Calculated properties

[r2SCAN+rVV10] cubic ordered AlSb₀.₇₅As₀.₂₅ (P4̄3m, cubic), Ru at the Al position, ordered phase of the alloy: distance from the Ru atom to its nearest neighbour, As (charge +1) = 2.41 Å, displacement of the Ru atom from the lattice site (charge +1) = 0.09 Å, distance from the Ru atom to its nearest neighbour, As (charge 0) = 2.44 Å, displacement of the Ru atom from the lattice site (charge 0) = 0.15 Å